DFT results

1. am-InGaZnO$_4$, In atom (bonded to 5 O; 3.93 Å from the defect) at interstitial H (charge -1; as a hydroxyl; nearest metals Ga at 2.4 Å, Zn at 2.7 Å, In at 2.7 Å, Ga at 2.9 Å and Ga at 3.0 Å): DFT-r2SCAN (remark: not checked against measurements; a learned potential made the glass; metals trap two of the electrons, and in HSE06 such forms are almost never as stable as charge +1; includes a lasting rearrangement of the glass; without the cell's charged background, about 0.2 eV higher per unit of positive charge; with the core hole its sign may differ) In 1s binding energy shift in the initial-state approximation, relative to the In mean in the pristine film 0.15 eV, defect-induced initial-state shift in the In 1s binding energy of the same atom 0.04 eV